Q: What does PBEsol give for Sc-doped polar orthorhombic HfO₂ (Pca2₁) with Sc on 6.25% of cation sites and charge-compensating vacancies on 1.56% of O sites ((001) film, biaxial strain ε = -3%, one quasi-random cation arrangement in a Hf₃₀Sc₂O₆₃ cell) (remark: not checked against measurements)?
A: The lattice constant a is 5.064 Å, the lattice constant b is 4.867 Å and the lattice constant c is 5.160 Å.

Task: estimate the ωB97X-D3(BJ) result for the transition state of the gas-phase protolysis Mo(CH2CHCH2)Cp(CO)2 + HCl → MoCpCl(CO)2 + CH3CHCH2 (step 2 of 2 on the singlet surface).
Answer: d(H–C) for the bond formed by the reaction 1.16 Å and MBO of the H–C bond that forms in the reaction 0.72

Task: estimate the RPBE//r2SCAN+rVV10 result for the etch step (*O)3Si(CH3) + HCl(g) → (*O)3SiCl + CH4(g) (HCl replacing CH3) on amorphous SiO₂ with a surface Si-CH₃ density of 4.1 nm⁻² (Si center with bond distances of 1.62, 1.64 and 1.67 Å to O and 1.85 Å to C before reaction, 1.85 Å bond cleaved, 1.45 nm² simulation cell) (remark: r2SCAN+rVV10 missed its lab check on barriers; may include the release of crowding strain; one patch of a glass that a learned potential made; one site of one small amorphous model).
Answer: energy barrier from the adsorbed reactants to the transition state 2.05 eV, transition-state energy relative to the separated reactants 2.02 eV and reverse barrier from the adsorbed products 2.95 eV

Task: estimate the transition-state theory on rev-vdW-DF2//r2SCAN+rVV10 result for the etch step (*Ge)(*Si)(*SiH)SiH + HCl(g) → (*Ge)(*SiH)SiHCl + *SiH (HCl breaking the Si-Si back bond; Ge in place of one of the site's Si neighbours) on (2×1) Si(100) with H on every dimer atom, one each (cell area 1.18 nm²) (remark: r2SCAN+rVV10 missed its lab check on barriers; a higher saddle may lie on the way; other bonds change too).
Answer: log10 of the rate per vacant site in s⁻¹ for barrier crossing from the gas phase, 1 Torr and 25 °C -17.6, log10 of the rate per vacant site in s⁻¹ for barrier crossing from the gas phase, 1 Torr and 250 °C -8.6, log10 of the rate per vacant site in s⁻¹ for barrier crossing from the gas phase, 1 Torr and 600 °C -3.7, log10 of the first-order rate constant in s⁻¹ for reaction of the adsorbed reactant at 25 °C -10.9 and log10 of the first-order rate constant in s⁻¹ for reaction of the adsorbed reactant at 250 °C -1.0

Task: estimate the HSE06 ΔSCF on r2SCAN+rVV10 geometries result for an N atom (in C2H10HfN3; bonded to 2 C and Hf; accepting an H bond from N) of the adsorbed product of the step N-Hf(NH2)(NMe2)2* + NH3 → N-Hf(NH2)2(NMe2)* + HNMe2 (earlier: Hf(NMe2)4 binds at N-H and loses NMe2 as HNMe2, then NH3 replaces the grafted group's NMe2 with NH2, releasing HNMe2) on β-Si₃N₄(0001) surface with 6.0 NH₂ and 6.0 NH groups per nm² (surface coverage 0.67 nm⁻²) (remark: its lab check passed, but had no case like this; the product may have lower forms).
Answer: nitrogen 1s ionisation energy referred to the adsorbate-free surface's vacuum level after calibration against a single measured line 401.26 eV and N 1s chemical shift referenced to the substrate's own N 1s line 0.83 eV

Task: estimate the PBEsol result for lanthanum-doped wurtzite AlN (16.7% of cation sites) ((0001) monodomain film, in-plane biaxial strain 0%, a single quasi-random Al₄₀La₈N₄₈ configuration) (remark: the same calculation in r2SCAN+rVV10 missed its lab check).
Answer: out-of-plane d33,f of a substrate-clamped film 4.65 pm/V

Q: What does HSE06 (relaxed in HSE06) give for an interstitial O2 molecule in amorphous In-Zn oxide (In:Zn = 1:1) (at a site beside a void where it rests at charge 0 as a triplet O2 molecule, with O bonded to In at 2.60 Å, and O bonded to Zn at 2.29 Å, Zn at 2.40 Å) (remark: a learned potential made the glass; not checked against measurements, and a related check on crystals missed; one site in one model; includes a lasting rearrangement of the glass)?
A: The effective Hubbard correlation energy U of the defect is 0.84 eV.

Q: What does r2SCAN+rVV10 on rescaled rev-vdW-DF2 geometries give for the P_Ni defect 1.6 Å beneath the Ni/Si-terminated (010) surface of NiSi (P relaxes to an off-site position, axes chosen so that b < a < c) (remark: the same calculation in rev-vdW-DF2 missed its lab check on pure metals; a host atom moved far off its site; metastable, as the impurity lies over 1 eV lower away from the site)?
A: The E_sub (P from PH₃(g) − 3/2 H₂(g), Ni to FM bulk Ni) is 1.78 eV and the segregation energy ΔE_seg referenced to a like site 5.0 Å beneath the surface (negative values favour this site) is -1.24 eV.

Task: estimate the harmonic transition-state theory on rev-vdW-DF2 result for the surface reaction Al(CH₃CH(CH₂)CH₃)(C5H5)* → Al(CH₃CH(CH₂)CH₃)* + C5H5* on CoAl(110) (Al/Co termination) (remark: this method missed its lab check on barriers; the program warned about an electronic state).
Answer: log10 k_f(200 °C) in s⁻¹ 8.8, log10 k_f(300 °C) in s⁻¹ 9.6 and log10 k_f(400 °C) in s⁻¹ 10.2

Task: estimate the r2SCAN result for interstitial Ni in AlSb (F-43m) (neutral).
Answer: interatomic separation r(Ni-Al) for the 3 Al atoms closest to Ni 2.51 Å, spring constant along the Ni–Al axis for each of the 3 nearest Al atoms 1.4 eV/Å², interatomic separation r(Ni-Sb) for the 3 Sb atoms closest to Ni 2.61 Å and spring constant along the Ni–Sb axis for each of the 3 nearest Sb atoms 2.6 eV/Å²

Q: What does r2SCAN give for a Zn atom (bonded to 4 O; 3.84 Å from the defect) at an O vacancy (charge 0; the missing O was bonded to 1 Ga and 2 Zn; nearest metals Zn at 1.6 Å, Ga at 1.7 Å, Zn at 1.8 Å, Zn at 2.7 Å and Zn at 3.3 Å) in amorphous InGaZnO4 (remark: such values missed their lab check; a learned potential made the glass)?
A: The ⁶⁷Zn quadrupolar coupling constant C_Q is 23.7 MHz and the quadrupole asymmetry parameter η is 0.57.

Task: estimate the rev-vdW-DF2 result for *CH₃C + *O → *CH₂C + *OH on Ru(101̄1) (remark: this method missed its lab check).
Answer: E_TS − E_IS, with the reactants adsorbed separately as the initial state 1.48 eV

Q: What does rev-vdW-DF2//r2SCAN+rVV10 give for the reaction O-H* + SiMe2(NMe2)2 → O-SiMe2(NMe2)* + HNMe2 (SiMe2(NMe2)2 = bis(dimethylamino)dimethylsilane) on Cu2O(100) with 5.6 bridging OH per nm² (a model of copper's native oxide) (1.43 nm² cell) (remark: r2SCAN+rVV10 missed its lab check on barriers)?
A: The E_a from the adsorbed state is 0.84 eV and the transition-state energy relative to the separated reactants is -0.03 eV.

Q: What does LAK on r2SCAN geometries give for an O atom (bonded to 1 Ga and 3 Zn; 3.55 Å from the defect) at interstitial H (charge -1; as a hydroxyl; nearest metals Ga at 2.3 Å, Ga at 2.5 Å, Ga at 2.6 Å, Zn at 3.1 Å and Zn at 3.1 Å) in gallium zinc oxide (amorphous, 1 Ga per 2 Zn) (remark: such values missed their lab check; a learned potential made the glass; metals trap two of the electrons, and in HSE06 such forms are almost never as stable as charge +1)?
A: The NQCC C_Q for ¹⁷O is -2.86 MHz.

Q: What does r2SCAN+rVV10 give for the reaction [C6H6N]* + CoCp2 → C5H5* + [C6H6N]Co(C5H5) (CoCp2 = bis(cyclopentadienyl)cobalt) at a full inhibitor layer of aniline (bound by aniline → C6H6N* + ½ H2; 5.4 per nm²), less one molecule per cell, on clean Cu(111) (supercell area of 1.48 nm²) (remark: not checked against measurements; a lower path may exist; an inhibitor lifts off the surface, over an unknown barrier; from a constrained structure, not a true saddle)?
A: The transition-state energy relative to the separated reactants is 2.85 eV and the E_a from the adsorbed state is 3.60 eV.

Task: estimate the scalar-relativistic MP2 result for a free pair of neutral molybdenum and rhenium atoms (lowest unrestricted SCF solution located) (remark: unlike r2SCAN's).
Answer: N_α − N_β at R = 0.8 Å 1 and N_α − N_β at R = 2 Å 5

Q: What does HSE06 on r2SCAN geometries give for an O atom (bonded to 3 In; 3.03 Å from the defect) at interstitial H (charge -1; as H on metal; nearest metals In at 1.8 Å, In at 2.1 Å, Ga at 2.9 Å, In at 3.6 Å and In at 3.7 Å) in amorphous In-Ga-Zn oxide (In:Ga:Zn = 10:1:1) (remark: such values missed their lab check; a learned potential made the glass; usually not the lowest form at this charge)?
A: The NQCC C_Q for ¹⁷O is 4.26 MHz.

Q: What does r2SCAN+rVV10 give for cubic rocksalt (B1) AlN with boron and lutetium substituting 8.33% and 8.33% of the cations, respectively (zero pressure, one Al₄₀B₄Lu₄N₄₈ SQS)?
A: The N effective coordination number is 4.4 and the d_mean(N), bond length is 1.903 Å.

Q: What does r2SCAN+rVV10 give for Cu self-diffusion along the coincidence interface of Cu(111) with two sheets of graphene (matched at 12:13 surface cells, rotated by 16.1°, graphene strained by -1.5% and -1.5%) (remark: the same calculation in r2SCAN missed its lab check; an idealized interface)?
A: The Arrhenius activation energy for diffusion along [1̄01], including any point-defect formation term is 1.03 eV, the Arrhenius activation energy for diffusion along [12̄1], including any point-defect formation term is 1.03 eV and the activation energy in the easiest direction minus the bulk value is -1.06 eV.

Q: What does RPBE give for a 4-atom Ta cluster on bare β-Mo₂N(001) (most favorable adsorption geometry found, cluster unreacted with the surface) (remark: the same calculation in r2SCAN+rVV10 missed its lab check; rests on an intact structure that is metastable against reacting with the surface)?
A: The energy gain per atom on clustering of isolated adatoms (positive if clustering is favourable) is 0.80 eV, the energy cost of splitting off one atom as an isolated adatom is 1.62 eV, the ΔE per atom relative to bulk metal is 1.28 eV, the average binding energy per atom of the supported cluster, free-atom reference (positive = bound) is 6.20 eV and the fragmentation energy into adsorbed clusters of 2 and 2 atoms is 2.08 eV.

Task: estimate the CCSD(T)//ωB97X-D3(BJ) result for gaseous NClBr2 (name: dibromochloroamine) (remark: not checked against measurements).
Answer: adiabatic IE 9.31 eV, vertical first electron affinity 1.42 eV, EA_ad 2.43 eV and vertical detachment energy (VDE) of the anion 3.34 eV

Q: What does LDA give for tetragonal-phase Hf₀.₅Zr₀.₅O₂ (P42/nmc) with substitutional nitrogen on 6.25% of the anion sublattice and 3.12% of oxygen sites left empty as compensating vacancies (zero pressure, one Hf₁₆Zr₁₆O₅₈N₄ SQS) (remark: the same calculation in r2SCAN+rVV10 missed its lab check)?
A: The total energy relative to the ferroelectric orthorhombic phase (Pca21) is -3.3 meV per formula unit.

Task: estimate the r2SCAN on r2SCAN+rVV10 geometries result for a freestanding (111)-oriented ZrO₂ thin film 5 cation layers thick, cut from the ferroelectric orthorhombic Pca2_1 phase (polar axis ∥ c, double-sided HF adsorption at 1 per 46 Å² per face) (remark: not checked against measurements; includes the effect of the field from its faces' net charge; it may have no barrier to the lower form; only metastable).
Answer: slab energy in excess of the bulk crystal and free HF at 0 K, divided by the total area of both surfaces 0.646 J/m2, E − E_ref (ref.: bulk monoclinic P21/c with isolated HF at 0 K) 234.5 meV per cation and E_ads per HF on the clean slab (negative if exothermic) -2.006 eV

Q: What does LDA on r2SCAN+rVV10 geometries give for Y substituting for Al at the 180° domain wall on (101̄0) in wurtzite AlN (zigzag IDB* kept flat while moving past a defect of charge 0, one per 93 Å² of wall, crystal biaxially strained by +2% in the basal plane) (remark: not checked against measurements)?
A: The energy barrier for the domain wall to step through the defect in the easier direction is 2.372 eV, the energy barrier for the DW to step through the point defect, hard direction of motion is 2.578 eV, the maximum cumulative energy rise as the domain wall passes the defect, easier direction is 2.532 eV, the ΔE_barrier for the DW to pass the defect, overall, harder direction is 2.578 eV and the domain-wall motion barrier without the defect, for the same wall area is 2.367 eV.